Computed values

monoclinic SrCs₃Br₅ (C2/c) (compare: mixture) was studied in RPBE, where its bandgap computed using the RPBE functional equals 4.25 eV.
cubic Na₂KSb (Fm-3m) (compare: mixture) was studied in RPBE, where its bandgap computed using the RPBE functional equals 0.60 eV. In the lab, it shows a band gap of 1.0 eV.
Within RPBE, tetragonal CaS·2H₂O (P4mm) (compare: mixture) is found to have a bandgap computed using the RPBE functional of 3.56 eV.
Within RPBE, double perovskite AlLiNa₂H₆ (compare: elements) is found to have a bandgap computed using the RPBE functional of 2.69 eV.